{"compound": "δ′-Ti2N", "space_group": "I41/amd", "system": "(001) surface, 6.6 Å film", "method": "r²SCAN", "work function [eV]": 3.6}
{"compound": "Ta (elemental tantalum)", "space_group": "Im-3m", "system": "(001) face, t_film = 4.9 Å", "method": "PBEsol", "work function [eV]": 3.8, "measured": "work function = 4.15 eV (single crystal, (001) face)"}
{"compound": "hcp Cu", "space_group": "P63/mmc", "system": "(0001) surface, 16.5 Å film", "method": "PBEsol", "work function [eV]": 4.9, "measured": "Cu (Fm-3m): work function = 4.46 eV (mean of literature values, contact potential)"}
{"compound": "LiSbSe2", "space_group": "P4/nmm", "system": "free-standing 2D crystal, 2-layer stack", "method": "PBE+D3(BJ)", "remark": "doubtful", "work function [eV]": 4.6}
{"compound": "Ta2TiC3", "space_group": "Immm", "system": "(001) surface, 18.8 Å film", "method": "PBE", "work function [eV]": 4.0}
{"compound": "MgNb2O5", "space_group": "Cmcm", "system": "(001) surface, 14.7 Å film", "method": "PBE", "work function [eV]": 4.3}
{"compound": "RuRh", "space_group": "C2/m", "system": "(001) surface, 18.5 Å film", "method": "PBEsol", "work function [eV]": 4.7}
{"compound": "ordered Na0.5Li0.5Ga4", "space_group": "C2/m", "system": "(010) face, t_film = 4.2 Å", "method": "PBEsol", "work function [eV]": 3.8}
{"compound": "ReCoB", "space_group": "Pnma", "system": "(100) surface, 11.1 Å film", "method": "PBEsol", "work function [eV]": 5.4}
{"compound": "rock-salt zirconium(III) nitride", "space_group": "Fm-3m", "system": "(001) face, t_film = 9.1 Å", "method": "r2SCAN+SOC", "work function [eV]": 1.9, "measured": "ZrN (Fm-3m): work function = 3.9 eV"}
{"compound": "Co2Si2Zr", "space_group": "I4/mmm", "system": "(100) face, t_film = 5.6 Å", "method": "r²SCAN", "work function [eV]": 4.5}
{"compound": "W2B (tungsten hemiboride)", "space_group": "I4/mcm", "system": "(101) face, t_film = 7.2 Å", "method": "r²SCAN", "work function [eV]": 4.3}